DFT results

Task: estimate the r2SCAN+rVV10 result for the short-circuited MoN(0001)/Pca2_1-ZrO₂(111)/MoN(0001) heterostructure with each electrode terminated by its N plane (6 cation planes thick, NiAs-type MoN strained to fit the film, abrupt single-domain model, polarization counted from cubic fluorite, at the interface that the polarization points away from) (remark: not checked against measurements; an electrode reconstructed; the film became distorted at an interface).
Answer: areal density of contacts from the film's O to the electrode's N 4.4 per nm², shortest length of contacts from the film's O to the electrode's N 1.32 Å, mean length of contacts from the film's O to the electrode's N 1.34 Å, areal density of contacts from the film's Zr to the electrode's N 6.6 per nm², shortest length of contacts from the film's Zr to the electrode's N 2.44 Å and mean length of contacts from the film's Zr to the electrode's N 2.50 Å

Task: estimate the r2SCAN+rVV10 result for the short-circuited MoN(0001)/Pca2_1-Hf₀.₅Zr₀.₅O₂(001)/MoN(0001) heterostructure with each electrode terminated by its N plane (8 cation planes thick, ordered alloy, NiAs-type MoN strained to fit the film, abrupt single-domain model, polarization counted from cubic fluorite, at the interface that the polarization points away from) (remark: not checked against measurements; the electrode is strained by up to 8.1%; an electrode reconstructed; the film reconstructed here).
Answer: areal density of contacts from the film's O to the electrode's N 7.6 per nm², shortest length of contacts from the film's O to the electrode's N 1.33 Å, mean length of contacts from the film's O to the electrode's N 1.34 Å, areal density of contacts from the film's Zr to the electrode's N 3.8 per nm², shortest length of contacts from the film's Zr to the electrode's N 2.32 Å and mean length of contacts from the film's Zr to the electrode's N 2.32 Å